Simulation summary

triiron aluminide (Fe<sub>3</sub>Al) (Pm-3m), at 12 GPa by revTPSS → near-Fermi-level density of states (DOS, window half-width ≈ 0.2 eV) 0.564 states/eV per atom, mean carrier speed at the Fermi energy 2.977 10⁵ m/s, spin polarisation near the Fermi level -10.40 %, maximum local spin moment 2.238 μB; vs experiment: Fe3Al (phase not stated) at ambient pressure: ordered moment = 2.18 μB (for Fe, 0 K, site D)
L12 LaPd<sub>3</sub> by PBE (remark: doubtful) → near-Fermi-level density of states (DOS, window half-width ≈ 0.2 eV) 0.252 states/eV per atom
Sn2GeC (Pmm2) by PBE+D3(BJ) (remark: doubtful) → near-Fermi-level density of states (DOS, window half-width ≈ 0.2 eV) 0.332 states/eV per atom, mean carrier speed at the Fermi energy 6.858 10⁵ m/s
B1 scandium nitride, -2.4% strain along the [110] axis, no transverse cell relaxation by PBEsol → near-Fermi-level density of states (DOS, window half-width ≈ 0.2 eV) 0.033 states/eV per atom, E<sub>strained</sub> − E<sub>unstrained</sub> 9.786 meV atom⁻¹, uniaxial normal stress (compression negative) -11.34 GPa
Sb (Pm-3m) by LDA (remark: doubtful) → near-Fermi-level density of states (DOS, window half-width ≈ 0.2 eV) 0.489 states/eV per atom
W2MoC3 (P-6m2), -1% uniaxial strain along [11-20] by r²SCAN → near-Fermi-level density of states (DOS, window half-width ≈ 0.2 eV) 0.159 states/eV per atom, E<sub>strained</sub> − E<sub>unstrained</sub> 2.064 meV atom⁻¹, uniaxial normal stress (compression negative) -6.340 GPa
Fe2CoNi (Cm), at 2.5 GPa by LDA → near-Fermi-level density of states (DOS, window half-width ≈ 0.2 eV) 1.011 states/eV per atom, mean carrier speed at the Fermi energy 2.414 10⁵ m/s, spin polarisation near the Fermi level -51.94 %, maximum local spin moment 2.514 μB
ordered Zr<sub>0.25</sub>Ti<sub>0.75</sub>Si (Pm), strained +3.6% in shear between [100] and [010] by PBE → near-Fermi-level density of states (DOS, window half-width ≈ 0.2 eV) 0.323 states/eV per atom, E<sub>strained</sub> − E<sub>unstrained</sub> 5.520 meV atom⁻¹, shearing stress 3.110 GPa
Zr<sub>2</sub>VCN<sub>2</sub> (P-3m1) by PBE (remark: doubtful) → near-Fermi-level density of states (DOS, window half-width ≈ 0.2 eV) 0.457 states/eV per atom, direction-averaged Drude plasma frequency 4.040 eV, ab-plane unscreened plasma frequency 4.082 eV, unscreened plasma frequency along c 3.955 eV, product of resistivity and electron mean free path, averaged over directions 13.87 10⁻¹⁶ Ω m², ab-plane ρ × λ 12.19 10⁻¹⁶ Ω m²
Y6ZnInC2 (P4/mmm) by PBEsol → near-Fermi-level density of states (DOS, window half-width ≈ 0.2 eV) 0.867 states/eV per atom
Mn<sub>6</sub>SnBi (P-6m2) by PBE → near-Fermi-level density of states (DOS, window half-width ≈ 0.2 eV) 0.836 states/eV per atom, spin polarisation near the Fermi level 5.16 %, maximum local spin moment 1.760 μB
GePb<sub>3</sub> (P-4m2), at 1 GPa by PBE+D3(BJ) → near-Fermi-level density of states (DOS, window half-width ≈ 0.2 eV) 0.287 states/eV per atom
cubic Laves phase lanthanum dialuminide by LDA → near-Fermi-level density of states (DOS, window half-width ≈ 0.2 eV) 0.638 states/eV per atom, Hill shear modulus 49.28 GPa, Young's modulus (Voigt–Reuss–Hill average) 120.6 GPa, elastic tensor component C<sub>11</sub> 149.6 GPa, elastic tensor component C<sub>12</sub> 34.20 GPa, elastic tensor component C<sub>44</sub> 44.36 GPa; vs experiment: C11 = 144 GPa
ZrHfInC (P-6m2), in the ZrTiInC lattice by PBEsol → near-Fermi-level density of states (DOS, window half-width ≈ 0.2 eV) 0.268 states/eV per atom
AuCu3-type YIn<sub>3</sub> by r²SCAN → near-Fermi-level density of states (DOS, window half-width ≈ 0.2 eV) 0.446 states/eV per atom
IrCo<sub>2</sub> (P-3m1) by MS2 (remark: not the ground state) → near-Fermi-level density of states (DOS, window half-width ≈ 0.2 eV) 1.083 states/eV per atom, mean carrier speed at the Fermi energy 3.394 10⁵ m/s, spin polarisation near the Fermi level -30.06 %, maximum local spin moment 1.875 μB
ZrHfN2 (P-6m2) by PBE+SOC → near-Fermi-level density of states (DOS, window half-width ≈ 0.2 eV) 0.261 states/eV per atom
Cd<sub>2</sub>SbCl (P3m1) by PBE → near-Fermi-level density of states (DOS, window half-width ≈ 0.2 eV) 0.203 states/eV per atom, mean carrier speed at the Fermi energy 4.148 10⁵ m/s
ordered HfS<sub>0.5</sub>SeTe<sub>0.5</sub>, nanosheet, in the Pt<sub>2</sub>SSe<sub>2</sub>Te lattice by LDA → near-Fermi-level density of states (DOS, window half-width ≈ 0.2 eV) 0.137 states/eV per atom
Cu3SbSe4 (I-42m), +3% shear strain between [110] and [001] by r²SCAN → near-Fermi-level density of states (DOS, window half-width ≈ 0.2 eV) 0.259 states/eV per atom, E<sub>strained</sub> − E<sub>unstrained</sub> 2.068 meV atom⁻¹, shearing stress 0.970 GPa
Sc<sub>2</sub>CO (R-3m), under biaxial strain of +1.6% in the (0001) plane by WC → near-Fermi-level density of states (DOS, window half-width ≈ 0.2 eV) 0.063 states/eV per atom
CoAg<sub>2</sub>Cu (Pmm2), at 12 GPa by PBEsol → near-Fermi-level density of states (DOS, window half-width ≈ 0.2 eV) 0.885 states/eV per atom, spin polarisation near the Fermi level -64.76 %, maximum local spin moment 1.524 μB
MoNbSe<sub>4</sub> (P-6m2) by PBEsol+SOC → near-Fermi-level density of states (DOS, window half-width ≈ 0.2 eV) 0.465 states/eV per atom
ordered GaAs<sub>0.25</sub>Sb<sub>0.75</sub> (Cmmm), in the In<sub>4</sub>AsSb<sub>3</sub> lattice by PBE (remark: doubtful: the cell isn't fully relaxed) → near-Fermi-level density of states (DOS, window half-width ≈ 0.2 eV) 0.568 states/eV per atom